DFT results

According to r²SCAN+rVV10, a free-standing (001) film of 8 cation layers cut from polar orthorhombic (Pca21) HfO2 (polar axis c, with 1 × (F⁻ added on the positive face and O replaced by F on the negative face) per 26 Å² cell) (remark: not checked against measurements) has a distance between cation planes 7 and 8, counting from the positively polarised side of 2.494 Å.

According to r²SCAN-D4//ωB97X-D3(BJ), the gas-phase ion-pair formation e⁻ + MoO2Cl(OtBu) → MoO2Cl⁻ + OtBu⁺ (rearranged) + e⁻ (remark: not checked against measurements; a ground state's spin is unsure) has a thermodynamic threshold (T = 0 K) of 7.99 eV.

At the DFT-HSE06 level, oxygen vacancy with incorporated hydrogen near the interface between amorphous HfO2 and the amorphous SiO2 beneath it (0.3 Å into the amorphous HfO2 from interface 1) (remark: one site in one model; a lower structure may be missing; not checked against measurements) shows a binding energy of H relative to interstitial H at 4.0 Å into the amorphous SiO2, positive for bound, EF at the a-HfO2 midgap of 1.11 eV.

According to r²SCAN+rVV10, the reaction O-H* + HBpin → O-B(pin)* + H2 (HBpin = pinacolborane) on amorphous SiO2 with 4.1 OH/nm² (1.45 nm² cell) (remark: not checked against measurements; one patch of a glass that a learned potential made; the slab has a lower form) has an adsorbed-product state energy with respect to the isolated reactants of -1.01 eV, a ΔEr for non-interacting reactants going to non-interacting products of -0.94 eV and a ΔE_des (gaseous product) of 0.06 eV.